Sr2BiNbO6 (P4mm, No. 99) was studied in r²SCAN, where its effective mass of holes in the a–b plane equals 6.8 mₑ and its c-axis hole mass m_h,c equals 0.20 mₑ.